Calculated properties

Q: What does HSE06 give for F_O in amorphous Ga-Zn oxide (Ga:Zn = 1:2) (average over 6 sites with 1 Ga and 2 Zn in the defect anion's first shell, εF at the CBM, chemical potentials ½E(F2) and ½E(O2)) (remark: a learned potential made the glass; not checked against measurements)?
A: The formation energy (charge +1) is -0.43 eV.

Task: estimate the PBE0-D3(BJ)//ωB97X-D3(BJ) result for the gas-phase ligand exchange WO2(CH3)Cl + Al(CH3)3 → WO2(CH3)2 + Al(CH3)2Cl (remark: not checked against measurements; the saddle lies below the separated products).
Answer: activation enthalpy at 298 K (from separated reactants, singlet path) -51.9 kJ/mol

Task: estimate the r2SCAN result for Bi_Zr in monoclinic ZrO2 (μ_tot(q = +1) = 0 μB, μ_tot(q = 0) = 1 μB) (remark: one charge is never the lowest (negative U); the host also self-traps holes; such energies were too low in their lab check).
Answer: vertical emission energy if radiative (hole capture at charge 0) 0.51 eV and vertical photoionization energy (hole release from charge +1) 2.39 eV

Task: estimate the PBEsol result for the band of the twist of NH2 bonded to Hf and Si (mixed with the rock of NH2 bonded to Hf and Si; Si-N stretch of NH2 bonded to Si; the 2nd highest in wavenumber of 3 such; one mode per cell) at the reacting site after the step N-H* + HfBr4 → N-HfBr3* + HBr on β-Si3N4(0001) with 6.0 NH2 and 6.0 NH per nm² (1.5 nm² cell) (remark: not checked against measurements; the product may have lower forms).
Answer: infrared intensity (per cell, field normal to the surface) 18 km/mol

Task: estimate the CCSD(T)//ωB97X-D3(BJ) result for the gas-phase bond fission of VCl3(NCO) yielding VCl2(NCO) + Cl (remark: not checked against measurements; some of this molecule's thresholds have a large triples correction).
Answer: bond dissociation energy at 0 K 3.28 eV

Task: estimate the r2SCAN result for interstitial B at the coincidence interface of Si-terminated CoSi2(111) with N-terminated wurtzite AlN(000-1) (most stable site, one solute atom per 1.10 nm², matched at 9:13 surface cells, rotated by 13.9°, AlN strained by 0.7% and 0.7%) (remark: an idealized interface, with no sites tried inside the AlN).
Answer: shortest B-N distance from the solute 1.60 Å, shortest B-Co distance from the solute 2.03 Å, shortest B-Si distance from the solute 2.05 Å, Bader charge of the B solute -0.21 e and Voronoi volume of the B solute 9.6 Å³

Q: What does B3LYP-D4/C-PCM give for water-solvated Sn(OH)F2-OSn(OH)3 (starting structure, before any attack on the bond at the dash)?
A: The Sn-O distance (bond to the leaving group) is 1.950 Å.

Q: What does PBEsol ΔSCF on r2SCAN+rVV10 geometries give for a C atom (in C6H14N; bonded to 3 H and C; one of 4 alike) of the adsorbed product of the step SiH3(NiPr2) → SiH3* + NiPr2* on Co(0001) (clean surface) (adsorbed at an areal density of 1.19/nm²) (remark: not checked against measurements; the product may have lower forms)?
A: The core-level C 1s binding-energy shift (relative to C bonded to 3 H and C in gaseous SiH3(NiPr2), after adding the adsorbate-free surface's work function) is -0.82 eV.

Task: estimate the rev-vdW-DF2 result for H loss from adsorbed N2H4 to give NH2NH* and H* on Ir(211) after preadsorption of 1.6 C5H5 per nm² (surface cell area 1.82 nm²).
Answer: N-H distance in the transition state (breaking bond) 1.49 Å, magnitude of the transition state's imaginary frequency (rigid slab) 1021 cm-1, net Bader charge on the adsorbate in the transition state 0.02 e and zero-point correction to the forward barrier -0.22 eV

Task: estimate the r2SCAN ΔSCF on r2SCAN+rVV10 geometries result for an F atom (bonded to Ti of the surface; one of 3 alike) of reacted ClF3 (split into Cl (on Ti) and 3 × F (on Ti)) on clean (001) face of TiSi2 in the C54 structure (adsorbed at an areal density of 0.64/nm²) (remark: not checked against measurements; the thin slab distorts; the surface is metastable, as it has a lower form; other products may be lower).
Answer: core-level F 1s binding-energy shift (relative to F bonded to Cl in gaseous ClF3, a mean over 3 such atoms, after adding the adsorbate-free surface's work function) -5.71 eV, initial-state part of the F 1s shift (relative to F bonded to Cl in gaseous ClF3, a mean over 3 such atoms, after adding the adsorbate-free surface's work function) -2.87 eV and final-state (screening) part of the F 1s shift (relative to F bonded to Cl in gaseous ClF3, a mean over 3 such atoms, after adding the adsorbate-free surface's work function) -2.84 eV

Task: estimate the r2SCAN+rVV10 result for polar orthorhombic ZrO2 (space group Pca2_1) with 3.12% of the cations replaced by Sr and 3.12% by Mo (σ = 0, one Zr30SrMoO64 SQS supercell, coherent polarization reversal with polar/spacer layer exchange) (remark: this method missed its lab check; real films switch at far lower fields).
Answer: intrinsic coercive field from the path's steepest slope (forward) 7.2 MV/cm and intrinsic coercive field from the path's steepest slope (backward) 6.7 MV/cm

Task: estimate the HSE06 result for a complex of hydrogen with silicon-site phosphorus close to where Si3N4 meets (001)-oriented Si (9.3 Å on the silicon side of interface no. 1) (remark: one site in one model).
Answer: net spin moment (charge state +1) 1 μB and largest Hirshfeld spin of one atom, on P (charge state +1) 0.28 μB

Q: What does r2SCAN on r2SCAN+rVV10 geometries give for a Pca2_1 HfO2 (111) slab in vacuum (5 cation layers) (polar along c, peroxide formed by adding 4 O to each face of the 45 Å² cell) (remark: not checked against measurements; the relaxation didn't fully converge; unsure, as the film's gap is nearly or fully closed in r2SCAN+rVV10; without spin, though a triplet is lower in r2SCAN+rVV10)?
A: The vacuum level at the polarization's positive face minus that at its negative face is 0.58 eV.

Task: estimate the binary-encounter-Bethe (BEB) theory on G0W0 levels//ωB97X-D3(BJ) result for gaseous Ga(allyl)3 (name: tris(allyl)gallium) (remark: not checked against measurements).
Answer: electron energy at the peak of the ionization cross section 71 eV

Task: estimate the r2SCAN+rVV10 result for the etch step (*Ge)(*Si)(*SiH)GeF + HF(g) → (*Si)(*SiH)GeF2 + *GeH (HF breaking the Ge-Ge back bond) on Si0.5Ge0.5(100)-(2×1):H (one H per dimer atom) (Ge with F at 1.77 Å, Si at 2.40 and 2.47 Å and Ge at 2.44 Å in the initial state, 2.44 Å bond ruptured, 1.22 nm² per cell) (remark: one random arrangement of the alloy).
Answer: Ge-F distance at the transition state (a bond that the reaction forms) 2.00 Å, Ge-H distance at the transition state (a bond that the reaction forms) 1.85 Å, F-H distance at the transition state (a bond that the reaction breaks) 1.14 Å, Ge-Ge distance at the transition state (a bond that the reaction breaks) 2.98 Å and lower bound on the transition state's imaginary frequency 663 cm-1

Q: What does r2SCAN-D4//ωB97X-D3(BJ) give for the gas-phase ion-pair formation e⁻ + Ru(vtms)(CO)4 → Ru(vtms)(CO)3⁻ (rearranged) + CO⁺ + e⁻ (vtms: vinyltrimethylsilane) (remark: not checked against measurements)?
A: The thermochemical threshold energy at 0 K is 13.34 eV.